SnPdBa (space group P213, #198), (001)-oriented surface, 10.6 Å thin film; MS-PBEl (remark: doubtful: it includes the strain energy of another functional's geometry); surface energy: 0.7 J/m²
CaCuBi (space group P4/nmm), (001) surface, 13.8 Å film; HSE06 (remark: doubtful: it includes the strain energy of another functional's geometry); surface energy: 0.4 J/m²
CrLaS3 (space group Pnma, #62), (001)-oriented surface, 13.0 Å thin film; r²SCAN+rVV10; largest spin moment on one atom: 2.925 μB
A15 IrNb3, Ge replacing Ir, 1-in-8 replacement; PBEsol+DMFT; largest lasting moment of a d shell in the paramagnet: 0.081 μB; largest instantaneous moment of a d shell: 1.729 μB
TiNaCs2F6 (space group Fm-3m, #225), (110)-oriented surface, 6.2 Å thin film; HSE06; electron affinity: 1.5 eV
LaPtBi (space group P63mc), neutral La vacancy, 54-atom cell; r2SCAN; mean outward shift of the defect site's first shell of neighbours: -0.075 Å; largest shift of a host atom: 0.399 Å
Hf2PtNiSi2 (space group R3m); PBEsol (remark: without LO-TO splitting); top optical phonon: 315 cm⁻¹
AuPd3Ca2Si4 (space group P-4m2, #115), Cd replacing Au, 1-in-4 replacement; r2SCAN; substitution energy: 0.9 eV
Zr4S2Se5Te (space group P3m1, #156); rVV10; density of states within about 0.4 eV of the Fermi level: 0.214 states/eV per atom
YbNiAl (space group P-62m), (10-10) surface, 11.4 Å film; BEEF-vdW (remark: doubtful); density of states within about 0.2 eV of the Fermi level: 0.604 states/eV per atom
BaI4 (space group P-1, #2); r²SCAN+D3(BJ)-ATM (remark: doubtful: it includes the strain energy of another functional's geometry); energy of formation: -1.5 eV per atom
PtCu8 (space group I4/mmm), neutral C interstitial, 27-atom cell, Cu-rich; PET-OMat-S (machine-learned potential); defect formation energy: 2.5 eV